Within scalar-relativistic Hartree-Fock, the S + Xe system (two neutral atoms in free space) (pair energy minus the sum of the isolated-atom energies, lowest state found) (remark: not checked against measurements) is found to have an interaction energy ΔE$_{int}$ at 0.6 Å of 939.9 eV, an interaction energy ΔE$_{int}$ at 0.7 Å of 570.2 eV, an interaction energy ΔE$_{int}$ at 0.8 Å of 363.8 eV, an interaction energy ΔE$_{int}$ at 0.9 Å of 245.4 eV, an interaction energy ΔE$_{int}$ at 1 Å of 169.8 eV and an interaction energy ΔE$_{int}$ at 1.1 Å of 118.2 eV.
gaseous BHF (name: fluorohydridoboron) was studied in ωB97X-D3(BJ), where its harmonic frequency 1 of 3 (lowest to highest) equals 1003 1/cm, its harmonic frequency 2 of 3 (lowest to highest) equals 1334 1/cm and its harmonic frequency 3 of 3 (lowest to highest) equals 2539 1/cm.
the gas-phase dissociation NbO(OMe)2⁻ → NbO(OMe)⁻ + OCH3 was studied in ωB97M-V//ωB97X-D3(BJ) (remark: not checked against measurements; a ground state's spin is unsure), where its 0 K dissociation energy equals 4.67 eV.
Within DD-PBE0 on HSE06 geometries, a Mg-on-Al substitution in corundum (aluminum oxide) (charge 0, spin 1/2, about C1 symmetry, nucleus: Al with 6 O at 1.85 to 1.95 Å, 1.94 Å from the atom with the most spin) is found to have a ²⁷Al nuclear quadrupole coupling constant (NQCC) of 4.63 MHz and a net unpaired spin inside the atomic Voronoi polyhedron of -0.005 electrons.